Q: What does r²SCAN+U and HSE06 give for NiCo₄VS₈ (No. 160) (remark: signs depend on the cell's orientation)?
A: The piezoelectric strain coefficient (d31) is 0.8 pC/N, the piezoelectric strain coefficient (d32) is 1.9 pC/N, the piezoelectric strain coefficient (d33) is -2.6 pC/N and the piezoelectric strain coefficient (d35) is 4.3 pC/N.

Task: estimate the r²SCAN result for Li₂SrGeS₄ (No. 121) (remark: signs depend on the cell's orientation).
Answer: piezoelectric strain coefficient (d14) -1.9 pC/N and piezoelectric strain coefficient (d36) -15.9 pC/N

Q: What does r²SCAN+rVV10 and r²SCAN give for HfSeS (P3m1) (remark: signs depend on the cell's orientation)?
A: The piezoelectric strain coefficient (d15) is -4.1 pC/N, the piezoelectric strain coefficient (d22) is -1.6 pC/N, the piezoelectric strain coefficient (d31) is -0.4 pC/N and the piezoelectric strain coefficient (d33) is -0.1 pC/N.

Task: estimate the r²SCAN result for CuGeON (No. 26) (remark: signs depend on the cell's orientation).
Answer: piezoelectric strain coefficient (d15) 1.0 pC/N, piezoelectric strain coefficient (d24) -2.2 pC/N, piezoelectric strain coefficient (d31) 0.2 pC/N, piezoelectric strain coefficient (d32) -3.0 pC/N and piezoelectric strain coefficient (d33) 7.8 pC/N

Q: What does r²SCAN+rVV10 and r²SCAN give for trigonal Te (No. 152) (remark: signs depend on the cell's orientation)?
A: The piezoelectric strain coefficient (d11) is -61.5 pC/N and the piezoelectric strain coefficient (d14) is 38.3 pC/N.
Experiment gives it a piezoelectric coefficient d14 of 50 pC/N (single crystal).

Q: What does r²SCAN+U and HSE06 give for Ca₂NiMnO₆ (No. 149) (remark: signs depend on the cell's orientation)?
A: The piezoelectric strain coefficient (d14) is 3.8 pC/N and the piezoelectric strain coefficient (d22) is -0.1 pC/N.

Q: What does r²SCAN give for AgCu2VSe4 (P-42m) (remark: signs depend on the cell's orientation)?
A: The piezoelectric strain coefficient (d14) is -9.3 pC/N and the piezoelectric strain coefficient (d36) is -7.0 pC/N.

Q: What does r²SCAN give for KSmP₂S₆ (No. 4) (remark: signs depend on the cell's orientation)?
A: The piezoelectric strain coefficient (d34) is 5.8 pC/N and the piezoelectric strain coefficient (d36) is 0.0 pC/N.

Q: What does r²SCAN give for La₃YSc₄O₁₂ (No. 6) (remark: signs depend on the cell's orientation)?
A: The piezoelectric strain coefficient (d11) is -1.7 pC/N, the piezoelectric strain coefficient (d12) is -0.1 pC/N, the piezoelectric strain coefficient (d13) is 1.2 pC/N, the piezoelectric strain coefficient (d15) is -0.9 pC/N, the piezoelectric strain coefficient (d24) is -2.9 pC/N and the piezoelectric strain coefficient (d26) is -3.3 pC/N.

Task: estimate the r²SCAN result for CaSi₇N₁₀ (No. 7) (remark: signs depend on the cell's orientation).
Answer: piezoelectric strain coefficient (d31) 15.0 pC/N, piezoelectric strain coefficient (d32) -9.5 pC/N, piezoelectric strain coefficient (d33) -1.2 pC/N and piezoelectric strain coefficient (d35) 9.8 pC/N

Q: What does r²SCAN give for ZnBeS₂ (No. 31) (remark: signs depend on the cell's orientation)?
A: The piezoelectric strain coefficient (d15) is 1.1 pC/N, the piezoelectric strain coefficient (d24) is 0.3 pC/N, the piezoelectric strain coefficient (d31) is 0.2 pC/N, the piezoelectric strain coefficient (d32) is -0.2 pC/N and the piezoelectric strain coefficient (d33) is -0.1 pC/N.

Q: What does r²SCAN+U and HSE06 give for TiV3O8 (Cc) (remark: signs depend on the cell's orientation)?
A: The piezoelectric strain coefficient (d31) is -0.4 pC/N, the piezoelectric strain coefficient (d32) is 0.3 pC/N, the piezoelectric strain coefficient (d33) is -1.0 pC/N and the piezoelectric strain coefficient (d35) is -0.5 pC/N.

Q: What does r²SCAN give for KZn₄Sb₃O₁₂ (No. 146) (remark: signs depend on the cell's orientation)?
A: The piezoelectric strain coefficient (d11) is -4.0 pC/N, the piezoelectric strain coefficient (d14) is -0.6 pC/N, the piezoelectric strain coefficient (d15) is -0.6 pC/N, the piezoelectric strain coefficient (d22) is 2.0 pC/N, the piezoelectric strain coefficient (d31) is 0.5 pC/N and the piezoelectric strain coefficient (d33) is -0.7 pC/N.

Q: What does r²SCAN give for LaWBO₆ (No. 4) (remark: signs depend on the cell's orientation)?
A: The piezoelectric strain coefficient (d14) is -4.5 pC/N, the piezoelectric strain coefficient (d16) is -4.0 pC/N, the piezoelectric strain coefficient (d21) is 3.7 pC/N, the piezoelectric strain coefficient (d22) is -15.3 pC/N, the piezoelectric strain coefficient (d23) is 6.5 pC/N and the piezoelectric strain coefficient (d25) is -5.4 pC/N.

Task: estimate the r²SCAN+U and HSE06 result for InGaCrF₆ (No. 5) (remark: signs depend on the cell's orientation).
Answer: piezoelectric strain coefficient (d34) 11.5 pC/N and piezoelectric strain coefficient (d36) 11.5 pC/N

Q: What does r²SCAN give for K5Pr4Si4O16F (I-4) (remark: signs depend on the cell's orientation)?
A: The piezoelectric strain coefficient (d14) is 0.3 pC/N, the piezoelectric strain coefficient (d15) is 0.9 pC/N, the piezoelectric strain coefficient (d31) is -2.2 pC/N and the piezoelectric strain coefficient (d36) is -3.2 pC/N.